Simulation summary

Within r²SCAN+rVV10, a surface N atom (bonded to 2 Al, and to Mo of the adsorbate; 0.1 Å above the adsorbate-free surface's top heavy atom) beside the adsorbed product of the step MoO2Cl2 → MoO2Cl* + Cl* on clean AlN(10-10) surface (areal coverage of 1.08 per square nanometer) (remark: the product may have lower forms) is found to have a N-Al bond distance of 1.89 Å and a N–Mo bond length to the adsorbate of 1.83 Å.